Simulation summary

According to r2SCAN meta-GGA, a platinum substitutional on nitrogen in Ti2N (P42/mnm) has a local magnetic moment on Pt of 0.0 μB, a defect relaxation volume of 17.0 Å3 and a minimum Pt-Ti distance of 2.20 Å. At the r2SCAN meta-GGA level, interstitial Pt in amorphous Ti37Al27C36 (relaxed from the largest voids, mean over sites) (remark: a learned potential made the glass) shows a μ(Pt) at the equilibrium site of 0.0 μB and a nearest-neighbour distance from Pt at its equilibrium position of 2.27 Å.